Simulation summary

DFT-PBEsol gives trigonal CoAu$_3$Cu$_2$Sn$_6$ in P-3m1, No. 164 (remark: without LO-TO splitting) a maximum zone-center phonon frequency (no LO-TO splitting) of 263 cm^-1.

MACE-MPA-0 (machine-learned potential) predicts that rhombohedral Ti$_3$NbCN$_3$ in R3m, No. 160 (remark: without LO-TO splitting) has a maximum zone-center phonon frequency (no LO-TO splitting) of 619 cm^-1.

SevenNet-0+D3(BJ) (machine-learned potential) gives rhombohedral ordered In$_{0.5}$Ga$_{0.5}$S$_{0.5}$Se$_{0.5}$ in R3m, No. 160 (remark: without LO-TO splitting) a maximum zone-center phonon frequency (no LO-TO splitting) of 275 cm^-1.

MACE-MPA-0 (machine-learned potential) predicts that orthorhombic FeCoB$_2$ in Amm2, No. 38 (remark: without LO-TO splitting) has a maximum zone-center phonon frequency (no LO-TO splitting) of 717 cm^-1.